DFT results

MnNi₂P (No. 225) | DFT (LDA) | mean atomic volume: 10.7 Å3/atom